{"formula": "bare Rh(111)", "case": "surface Rh atom (bonded to 9 Rh, and to C of the adsorbate; 0.1 Å above the adsorbate-free surface's top heavy atom) beside intact adsorbed pyridine, coverage 1.01 per nm²", "xc": "PBEsol ΔSCF on r²SCAN+rVV10 geometries", "remark": "its lab check passed, but had no case like this", "BE(Rh 3d5/2) relative to the Fermi edge with single-line experimental calibration [eV]": 306.83, "Rh 3d5/2 chemical shift referenced to the substrate's own Rh 3d5/2 line [eV]": -0.39}
{"formula": "bare m-ZrO₂(1̄11) surface", "case": "ligand transfer O* + NbCl5 → O-NbCl4* + Cl*, which hands Cl to a top Zr atom (originally bonded to 6 O), 1.33 nm² cell", "xc": "HSE06-D3(BJ)//r²SCAN+rVV10", "remark": "not checked against measurements; a higher saddle may lie on the way", "activation barrier relative to the adsorbed state [eV]": 0.33, "transition-state energy vs. reactants at infinite separation [eV]": -3.38, "reverse activation barrier, E_a,rev [eV]": 0.74}
{"formula": "homogeneous gas reaction in which TiI₄ and Al(C₂H₅)₃ swap ligands to yield Ti(C₂H₅)I₃ and Al(C₂H₅)₂I", "xc": "ωB97X-D3(BJ)", "Ti-C distance (new bond, first product) [angstrom]": 2.01, "first-product Mayer bond order for the newly created Ti–C bond": 1.17, "partial atomic charge (Hirshfeld) on Ti in product 1 [e]": 0.27, "distance between the newly bonded Al and I atoms in the second product [angstrom]": 2.47, "MBO(Al–I) for the new bond in the second product": 1.15, "Hirshfeld atomic charge of Al in the second reaction product [e]": 0.51}
{"formula": "reactant complex of the gas-phase reaction HfCpCl3 + cyclo[NHSiH2NHSiH2] → Hf(cyclo[NSiH2NHSiH2])CpCl2 + HCl", "case": "singlet; second reactant: a molecular model of a silazane ring of two Si; surface modeled: silicon nitride", "xc": "ωB97X-D3(BJ)", "remark": "a structure keeps a stray imaginary mode", "S − S(separated reactants) at 298 K and 1 bar [J/(mol K)]": -199.8}